Computed values

| Formula | Space group | Case | Method | Result |
|---|---|---|---|---|
| Pd6CuGa | P4/mmm | neutral Cu-on-Pd antisite (site 1 of 2), 32-atom cell | DFT-r2SCAN | density of electronic states g(E) within roughly 0.4 eV on either side of the Fermi level 0.817 states/eV per atom |
| BiPd₂Sr | R3̄m | neutral Sr vacancy (VSr), 32-atom simulation cell, with respect to the elemental phases | DFT-PBEsol | E_form 3.33 eV |